DFT results

Formula	System	Functional	Remark	Result
amorphous In-Zn oxide (In:Zn = 1:2)	O atom (bonded to 2 In and 1 Zn; to 2 In and 2 Zn without the defect; 2.63 Å from the defect) at an O vacancy holding one H (charge +1; as H on metal; the missing O was bonded to 3 In and 2 Zn; nearest metals Zn at 1.9 Å, In at 2.1 Å, In at 2.5 Å, In at 2.7 Å and Zn at 2.7 Å)	LAK on r2SCAN geometries	such values missed their lab check; a learned potential made the glass	nuclear quadrupole coupling constant C_Q of ¹⁷O 4.23 MHz
unsupported (110) nanosheet comprising 6 cationic layers of t-ZrO2 (P42/nmc)	hkl in the 3.6 × 3.6 × 5.2 Å cell setting, O → 2 Cl substitution at a coverage of 1 per 26 Å² on each surface	LDA on r2SCAN+rVV10 geometries	not checked against measurements; the bare film is only metastable; it may have no barrier to the lower form; only metastable	reaction energy relative to the bare film per O replaced by 2 Cl, consuming HCl and releasing H2O (negative if favorable) -1.928 eV